First-principles data

When LiPtAl2 (Fm-3m) is calculated with r2SCAN, the minimum over directions of the r2SCAN phonon-limited resistivity ρ at room temperature is 6.30 μΩ cm, the maximum-to-minimum directional resistivity ratio from the r²SCAN functional is 1, the r2SCAN electron-phonon resistivity at 77 K in the Ziman approximation is 0.78 μΩ cm, the r2SCAN phonon-limited TCR at room temperature is 0.398 % per K, the Drude relaxation time at room temperature is 15.2 fs and the ħω_p (r²SCAN) is 7.15 eV.